DFT results

r2SCAN+rVV10 predicts that monoclinic CaTb₂Te₄ in P2/m, no. 10 has a valence-band hole effective mass at an angle of 4° to a of 0.42 m_e, a mh* (∥ b) of 0.45 m_e and an effective mass of holes at 4° to the ab-plane normal of 0.91 m_e.
r2SCAN meta-GGA predicts that CaPtIrO6 in P-31c has a hole effective mass in the ab plane of 2.5 m_e and an effective hole mass along the crystallographic c axis of 8.8 m_e.
r2SCAN+rVV10 gives Cs2Bi2USe6 in C2/m a hole mass along the a-axis of 11 m_e.
r2SCAN meta-GGA gives Lu2Ge2O7 in P-1 an effective mass of holes at 19° to the b-axis of 8.2 m_e, an effective mass of holes at 15° to the ab-plane normal of 19 m_e and a valence-band hole effective mass at an angle of 8° to a of 36 m_e.
r2SCAN+U gives ZnNiAlO4 in C2/c an effective mass of holes at 13° to the ab-plane normal of 1.1 m_e, a valence-band hole effective mass at an angle of 13° to a of 2.9 m_e and a mh* (∥ b) of 3.4 m_e.
r2SCAN meta-GGA gives LiPaSeS2 in P21/m a mh* (9° from c) of 0.25 m_e, a mh* (∥ b) of 0.47 m_e and a m* of holes at 9° from the normal to (100) of 2.0 m_e.
r2SCAN+rVV10 gives tetragonal FrPrSe₄ in P4/nbm, no. 125 a hole effective mass in the ab plane of 0.32 m_e.
r2SCAN+rVV10 predicts that KAuGeS3 in P21/c has a mh* (∥ b) of 2.1 m_e, a hole mass 9° off [101] of 6.4 m_e and a hole mass 3° off [10−1] of 8.7 m_e.
r2SCAN+rVV10 predicts that monoclinic Tl₃YBi₂S₆ in C2/m, no. 12 has a mh* (7° from c) of 0.66 m_e, a m* of holes at 7° from the normal to (100) of 1.0 m_e and a mh* (∥ b) of 1.1 m_e.
r2SCAN meta-GGA gives monoclinic ScTa(PO₄)₂(SO₄) in Cc, no. 9 an effective hole mass along the crystallographic c axis of 2.1 m_e, a mh* (∥ b) of 10 m_e and a mh* (⊥ bc plane) of 28 m_e.
r2SCAN+U gives hexagonal Ba₃Mn₂TiO₉ in P6₃/mmc, no. 194 a hole effective mass in the ab plane of 1.9 m_e and an effective hole mass along the crystallographic c axis of 2.6 m_e.
r2SCAN+rVV10 gives Na3PrY2Te6 in C2/m a hole mass along the a-axis of 0.42 m_e, a mh* (∥ b) of 0.42 m_e and an effective hole mass along the ab-plane normal of 2.1 m_e.
r2SCAN+rVV10 predicts that C8H16CdCl4N6 in P-1 has a hole mass 2° off [01−1] of 7.9 m_e.
r2SCAN+rVV10 predicts that tetragonal Li₂HgI₄ in I-42m, no. 121 has a hole effective mass in the ab plane of 1.2 m_e and an effective hole mass along the crystallographic c axis of 1.3 m_e.
r2SCAN+rVV10 predicts that monoclinic Tl₃PaV₂Te₆ in C2/m, no. 12 has a mh* (∥ b) of 2.4 m_e, a hole mass 6° off [101] of 2.6 m_e and a hole mass 16° off [10−1] of 3.3 m_e.
r2SCAN+rVV10 predicts that triclinic C₁₆H₁₇ClN₄OS in P-1, no. 2 has a hole mass along the a-axis of 4.0 m_e.
r2SCAN meta-GGA gives monoclinic K₄CrO₄(NO₃)₂ in P2₁/c, no. 14 a mh* (∥ b) of 7.1 m_e and an effective hole mass along the crystallographic c axis of 8.9 m_e.
r2SCAN+rVV10 predicts that CsInSe2 in C2/c has a mh* (∥ b) of 0.96 m_e, a hole mass along the a-axis of 0.96 m_e and an effective hole mass along the ab-plane normal of 37 m_e.
r2SCAN+rVV10 gives TlPuGeS4 in P-1 a mh* (15° from b*) of 13 m_e and a valence-band hole effective mass at an angle of 15° to a of 47 m_e.
r2SCAN+rVV10 gives monoclinic NaSn₂SbCl₈ in P2/m, no. 10 a hole mass 4° off [10−1] of 0.44 m_e, a mh* (∥ b) of 0.86 m_e and a hole mass 7° off [101] of 0.92 m_e.
r2SCAN+U predicts that monoclinic Na₄Mn₂(P₂O₇)F₆ in P2/c, no. 13 has a mh* (∥ b) of 20 m_e and a hole mass along the a-axis of 24 m_e.
r2SCAN+rVV10 gives LiAgCeCl6 in P-31c a hole effective mass in the ab plane of 3.9 m_e and an effective hole mass along the crystallographic c axis of 3.4 m_e.
r2SCAN+U predicts that tetragonal Cs₃NiF₇ in P4/mbm, no. 127 has a hole effective mass in the ab plane of 2.0 m_e and an effective hole mass along the crystallographic c axis of 36 m_e.
r2SCAN meta-GGA predicts that orthorhombic PdGaF₅ in Immm, no. 71 has an effective hole mass along the crystallographic c axis of 1.5 m_e, a hole mass along the a-axis of 3.0 m_e and a mh* (∥ b) of 3.5 m_e.
r2SCAN+U+rVV10 gives monoclinic CoC₄O₄·6H₂O in P2₁/c, no. 14 a hole mass 24° off [101] of 12 m_e, a hole mass 8° off [10−1] of 26 m_e and a mh* (∥ b) of 37 m_e.
r2SCAN+rVV10 predicts that triclinic C₁₈H₃₀F₂O₂P₂ in P-1, no. 2 has an effective hole mass along the crystallographic c axis of 6.9 m_e and a hole mass 13° off [110] of 33 m_e.
r2SCAN+U gives MgZn2Mn3O8 in P1 a [01−1] hole mass of 1.2 m_e, a hole mass 10° off [011] of 13 m_e and a m* of holes at 10° from the normal to (100) of 37 m_e.
r2SCAN meta-GGA predicts that orthorhombic BaGaF₅ in P2₁2₁2₁, no. 19 has a hole mass along the a-axis of 9.6 m_e and a mh* (∥ b) of 24 m_e.
r2SCAN+rVV10 predicts that tetragonal TlHg₆Se₄Br₅ in I4/m, no. 87 has a hole effective mass in the ab plane of 1.5 m_e and an effective hole mass along the crystallographic c axis of 1.2 m_e.
r2SCAN+U gives triclinic CaV₄O₄(PO₄)₄ in P-1, no. 2 a hole mass 16° off [1−11] of 6.3 m_e.
r2SCAN+rVV10 predicts that monoclinic Tl₃Y₂PuSe₆ in C2/m, no. 12 has a hole mass 8° off [10−1] of 14 m_e, a hole mass 2° off [101] of 36 m_e and a mh* (∥ b) of 43 m_e.
r2SCAN+U gives triclinic V₂(PO₄)₃ in P-1, no. 2 a hole mass 14° off [1−10] of 16 m_e and a hole mass 15° off [01−1] of 32 m_e.